First-principles data

LAK on r2SCAN geometries predicts that an O atom (bonded to 1 In, 1 Ga and 2 Zn; to 1 In and 2 Zn without the defect; 2.93 Å from the defect) at interstitial H (charge -1; as H on metal; nearest metals Zn at 1.6 Å, Zn at 1.7 Å, Zn at 2.9 Å, Ga at 3.2 Å and In at 3.5 Å) in amorphous In-Ga-Zn oxide (In:Ga:Zn = 1:1:4) (remark: such values missed their lab check; a learned potential made the glass; usually not the lowest form at this charge; includes a lasting rearrangement of the glass) has a quadrupole coupling C_Q of ¹⁷O of 2.59 MHz.
r2SCAN meta-GGA gives an O atom (bonded to 4 In; 2.27 Å from the defect) at an O vacancy holding two H (charge +2; as one H on metal and a hydroxyl; the missing O was bonded to 4 In and 1 Zn; nearest metals Zn at 2.0 Å, In at 2.3 Å, In at 2.6 Å, In at 2.7 Å and In at 2.8 Å) in amorphous In-Zn-O with In:Zn = 5:1 (remark: not checked against measurements; a learned potential made the glass; without the cell's charged background, about 0.2 eV higher per unit of positive charge; with the core hole its sign may differ) an initial-state O 1s binding-energy shift (relative to its element's mean in the defect-free film) of 0.51 eV and an initial-state O 1s binding-energy shift (relative to the same atom without the defect) of 0.18 eV.
r2SCAN+rVV10 predicts that Y_Hf–V_O complex at the 180° (100) domain wall in orthorhombic Pca2_1 Hf0.5Zr0.5O2 (cation layers stacked alternately along c, same tetragonal pattern and aligned polar layers across the wall, defect (q = +1) on nonpolar parent sites (0, 0, 0) and (0.25, -0.25, 0.25), O site of coordination number 3, one defect for every 51 Å² of wall) (remark: not checked against measurements; the defect changes its form as the wall passes; uncorrected for its images' field, which can attract the wall) has a size of its energy difference between the two domains of 0.136 eV.
rev-vdW-DF2 predicts that the surface reaction SiI3N(CH3)2_ads → N(CH3)2_ads + SiI3_ads on Mo3Si(110), Si termination (remark: not checked against measurements; an adsorbate has partly split) has a reaction energy (each species adsorbed separately) of -1.15 eV.
HSE06 hybrid DFT predicts that an O atom (bonded to 2 Si at 1.61 to 1.63 Å with an angle of 166°; 1.6 Å from the defect's centre; 0.4 Å into the amorphous SiO2 from the interface) at a Si dangling bond (backed by two Si and one O) (charge 0; spin moment 1 μB; 0.8 Å into the Si0.75Ge0.25 from the interface) in a stack of SiO2 on Si0.75Ge0.25(001) strained to Si (remark: one small model of the interface; the alloy is an ordered stand-in) has an intrinsic-atomic-orbital (IAO) charge of O (ground state) of -0.90 e.
r2SCAN+rVV10 gives trisilylamine adsorbed on dried amorphous SiO2, with strained, exposed Si and 1.4 free OH per nm² (0.69 intact molecules per nm²) (remark: one small patch, and a learned potential made the glass; the surface is metastable, as it has a lower form; at best metastable, as a reacted form is lower in r2SCAN+rVV10) a net Bader charge on the adsorbate of 0.06 e and a vacuum level shift on adsorption of -0.69 eV.
r2SCAN+rVV10 gives a free-standing (110) film of 8 cation layers cut from polar orthorhombic (Pca21) ZrO2 (polar axis c, with 3 H2O taken up on each face per 37 Å² cell) (remark: not checked against measurements) an energy relative to the bulk monoclinic (P21/c) phase and free H2O at 0 K of -57.8 meV per cation and an energy of the crystal that it was cut from relative to the bulk monoclinic (P21/c) phase of 34.8 meV per cation.
optB88-vdW//rev-vdW-DF2 gives the conversion of adsorbed SiH4 and adsorbed iodine into adsorbed SiH3 and adsorbed HI on Mo(110) (remark: not checked against measurements) a reaction energy (each species adsorbed separately) of 2.07 eV.
one-shot HSE06 on r2SCAN+rVV10 orbitals and geometries gives an unsupported (100) thin film of brookite-phase TiO2 with 3 cation layers (indexing cell: 9.2 × 5.4 × 5.1 Å, adsorbates: none) (remark: not checked against measurements; one-shot gaps come out too wide in this compound; the k-mesh can miss a band edge) an electron affinity (from the bulk band edge, face with the higher vacuum level) of 4.66 eV and an electron affinity (from the bulk band edge, face with the lower vacuum level) of 4.48 eV.
BEEF-vdW on rev-vdW-DF2 geometries predicts that an ordered monolayer of the alkyne C6H10 (R-C≡CH → RCC* + ½ H2, R = butyl) on bare Cu(100) (4.51 molecules per nm², 2 per cell) (remark: not checked against measurements) has a reaction energy per molecule (from the uncoated surface and the gas, negative if favourable) of -0.76 eV and a work function of the uncoated surface of 4.73 eV.
RPBE//rev-vdW-DF2 predicts that the reaction Ru(CH3)Cp(CO)2(g) + 3 N2H4(g) → Ru(s) + 6 HCN(g) + 2 CO(g) + 7 H2(g) (remark: this method missed its lab check, putting depositions too far uphill) has an electronic reaction energy of 7.36 eV, a reaction free energy with each gas at 1 bar (200 °C) of -1.95 eV, a reaction free energy with each gas at 1 bar (300 °C) of -3.48 eV and a reaction free energy with each gas at 1 bar (400 °C) of -5.02 eV.
ωB97M-V//ωB97X-D3(BJ) gives gaseous HfPh(OMe)3 (name: trimethoxo(phenyl)hafnium) a C 2p share of the orbital emptied by vertical ionization of 94 % and a root-mean-square radius of the orbital emptied by vertical ionization of 1.9 Å.
scalar-relativistic r2SCAN gives an isolated pair of neutral Ca and Cd atoms (lowest electronic state found, classical scattering by the repulsive part of the potential, Cd striking Ca at rest, by laboratory energy) (remark: not checked against measurements) a nuclear stopping cross section (at 380 eV) of 637 eV Å², a nuclear stopping cross section (at 1141 eV) of 1140 eV Å², a nuclear stopping cross section (at 3805 eV) of 2030 eV Å² and a nuclear stopping cross section (at 11415 eV) of 3060 eV Å².
r2SCAN meta-GGA gives chlorine substituting for oxygen in amorphous indium gallium oxide with In:Ga = 3:1 (Fermi level at the conduction band edge, reference states ½Cl2 and ½O2, oxygen site with original nearest neighbors Ga (1.97 Å) and In (2.12, 2.19, 2.32 Å)) (remark: a learned potential made the glass; not checked against measurements; one site in one model) a formation energy (charge +1) of 1.62 eV.
r2SCAN+rVV10 predicts that the reaction HF(g) → HF(surface, split or whole) on initially bare AlN(10-10), after adsorbing 2.2 HF per nm² (0.93 nm² cell) (remark: not checked against measurements) has a mean reaction energy (from zero up to this coverage) of -3.92 eV and a mean reaction energy (from 1.1 per nm² up to this coverage) of -4.16 eV.
PBEsol ΔSCF on HSE06 geometries gives the mean line of the regular Si atoms inside the amorphous SiO2 in a stack of SiO2-on-silicon system with (111) substrate orientation (remark: one small model of the interface; includes this model's interface dipole) a core-level Si 2p binding energy (from the valence band maximum of Si, calibrated to one measured line) of 103.21 eV.
RPBE on rescaled r2SCAN geometries gives a free-standing 0.48 nm diameter [100] nanowire of Mo3Al [Pm-3n] (6 atoms per repeat, as Al2Mo4) (remark: this method missed its lab check on elements' work functions) a work function of 3.81 eV.
HISS gives amorphous InGaZnO4 (cooled at 270 K/ps) (remark: a learned potential made the glass; larger cells give narrower gaps) a theoretical gap with tail states of 3.32 eV.
B3LYP-D4/C-PCM predicts that the 1st intermediate of aq. Ga-P cleavage by HBr (GaCl2(H2O)-PH2, cluster model for GaP) (3 further explicit waters, etchant at 1 mol/L, its parts already together, a path on which the metal first binds the new group; at this point: with the bond whole and no new group other than water on the metal) has a Ga-P distance (bond to the leaving group) of 2.389 Å.
ωB97M-V//ωB97X-D3(BJ) predicts that the gas-phase dissociative ionization e⁻ + SiMe2(NHSiMe3) → SiMe2 + NHSiMe3⁺ (rearranged) + 2 e⁻ (remark: not checked against measurements) has a thermochemical threshold energy at 0 K of 9.19 eV.
ωB97M-V//ωB97X-D3(BJ) gives the gas-phase dissociation GeFI3⁻ → GeI3⁻ + F (remark: not checked against measurements) a dissociation energy at 0 K of 3.50 eV.
HSE06 hybrid DFT gives a Re-for-W substitution (Re_{W}) in 2H-WSe2 [P63/mmc, No. 194] (remark: spin-orbit coupling matters here, and is left out; less sure for a partly filled d or f shell; a charge may not be stable) a transition level above valence band (0/-1) of 1.43 eV and a transition level below conduction band (0/-1) of 0.08 eV.
optB88-vdW//rev-vdW-DF2 gives the reaction Ni(Cp)* + H* → Ni* + CpH* on Al/Ni-terminated NiAl(110) (remark: the same calculation in rev-vdW-DF2 missed its lab check; the saddle is only one stage's, and another may be higher; DFT didn't follow the whole path) an activation barrier from the separately adsorbed reactants of 2.55 eV.
r2SCAN meta-GGA gives Mg segregated at the Σ3 (112)[1-10] symmetric tilt grain boundary in fcc Rh (on a Rh site at a distance of 0.5 Å from the grain boundary plane, 1 solute atom per 0.71 nm² of boundary) (remark: this method missed its lab check) a segregation energy from a substitutional site in bulk Rh (negative if bound) of -0.04 eV.
r2SCAN with spin–orbit coupling predicts that tetragonal WSi2 [I4/mmm] (remark: not checked against measurements) has an electron-phonon coupling constant λ of 0.0841, a transport electron-phonon coupling constant λ_tr (along a) of 0.0842, a transport electron-phonon coupling constant λ_tr (along c) of 0.0687 and a logarithmic average phonon energy ω_log of 26.1 meV.
r2SCAN with HSE06 band edges predicts that an As interstitial (As_{i}) in c-BP (remark: a lower state may be missing; not converged with the cell's size) has a transition level above valence band (+1/0) of 0.64 eV, a transition level below conduction band (+1/0) of 1.32 eV, a transition level above valence band (0/-1) of 1.28 eV and a transition level below conduction band (0/-1) of 0.68 eV.
transition-state theory on r2SCAN+rVV10 gives the etch step (*Si)2(*SiBr)SiBr + HCl(g) → (*Si)2SiBrCl + *SiHBr (HCl breaking the Si-Si dimer bond) on bromine-passivated Si(100)-2×1 surface with one bromine atom on each dimer atom (cell area 1.18 nm²) (remark: this method missed its lab check on barriers) a log10 of the rate of crossing the barrier in s⁻¹ (from the gas at 1 Torr, per free site, 25 °C) of -28.6, a log10 of the rate of crossing the barrier in s⁻¹ (from the gas at 1 Torr, per free site, 250 °C) of -15.2, a log10 of the rate of crossing the barrier in s⁻¹ (from the gas at 1 Torr, per free site, 600 °C) of -8.0, a log10 of the rate constant of crossing the barrier in s⁻¹ (from the adsorbed state, 25 °C) of -23.7 and a log10 of the rate constant of crossing the barrier in s⁻¹ (from the adsorbed state, 250 °C) of -9.2.
r2SCAN+rVV10 predicts that Na single atom on a free-standing 1H-MoSe2 monolayer with a single O-for-Se substitution in the top Se layer (adsorption minimum, atom coming from beneath the sheet) has a Bader charge of Na of 0.90 e and a shortest Na-Se distance of 2.85 Å.
HISS predicts that nitrogen substituting for oxygen in amorphous indium zinc oxide with In:Zn = 1:5 (O site originally coordinated by three Zn at 2.02, 2.04 and 2.05 Å and one In at 2.30 Å) (remark: a learned potential made the glass; not checked against measurements, and a related check on crystals missed; a single hole may be bound too weakly; one site in one model) has an effective correlation energy U of -0.41 eV.
DFT-LDA predicts that Mn substituting for Al at the (101)[010] symmetric tilt grain boundary in θ-CuAl2 (4.34 solute atoms per nm²) (remark: a lower structure of the clean boundary exists) has a magnetic moment of the Mn solute of 3.31 μB.
transition-state theory on r2SCAN+rVV10 predicts that the reaction Cl* + BuSH → SBu* + HCl (BuSH = butanethiol) on β-Si3N4(0001) with 6.0 Cl and 6.0 NH per nm² (1.50 nm² cell, gas at 10 Pa) (remark: this method missed its lab check on sticking probabilities) has a log10 of the net rate per site in s⁻¹, ignoring competing reactions (150 °C) of -20.7, a log10 of the net rate per site in s⁻¹, ignoring competing reactions (250 °C) of -17.0, a log10 of the net rate per site in s⁻¹, ignoring competing reactions (350 °C) of -14.5 and a log10 of the net rate per site in s⁻¹, ignoring competing reactions (450 °C) of -12.7.
LAK on r2SCAN geometries gives an In atom (with a share of the trapped electrons; neighbours O at 2.18, 2.21 and 2.21 Å; nearest metal Zn at 2.65 Å; 3.98 Å from the defect) at an O vacancy holding one H (charge -1; as H on metal; the missing O was bonded to 2 In and 2 Zn; nearest metals Zn at 1.8 Å, Zn at 1.9 Å, In at 2.1 Å, In at 2.5 Å and Zn at 3.6 Å) in amorphous In-Ga-Zn oxide (In:Ga:Zn = 4:2:3) (remark: such values missed their lab check, which had only other elements; a learned potential made the glass; it may ionize in a larger cell; metals trap two of the electrons, and in HSE06 such forms are almost never as stable as charge +1; the sign means little, as η is near 1) a quadrupole coupling C_Q of ¹¹⁵In of 306 MHz and a field-gradient asymmetry η of 0.94.